We ran r2SCAN+rVV10 on SrLa₆OsI₁₂ (No. 148) and found that its density is 5.18 g/cm³.
When AlTa4Te4Se4 (F-43m) is calculated with r2SCAN+rVV10, the density is 8.06 g/cm³.
We ran r2SCAN+rVV10 on CeOAt (No. 129) and found that its density is 7.50 g/cm³ and its formation energy with spin-orbit coupling is -2.788 eV/atom.
We ran r2SCAN on PbZr₃O₇ (No. 11) and found that its density is 6.03 g/cm³.